Computed values

| crystal | system | theory | remark | fraction of O character at the top of the valence band | V character of the CBM | Ti character of the CBM | O character of the CBM |
|---|---|---|---|---|---|---|---|
| anatase TiO2 with 4 V for Ti and 1 Ti vacancy in 12 formula units | lowest arrangement found, stress-free, space group P1 | r²SCAN+rVV10 | not checked against measurements | 0.97 | 0.62 | 0.23 | 0.16 |
| V-doped rutile TiO₂ (4 V on Ti sites and 1 Ti vacancy per 16 formula units) | stress-free C2 structure, lowest-energy arrangement identified | r²SCAN+rVV10 | not checked against measurements | 0.95 | 0.56 | 0.32 | 0.12 |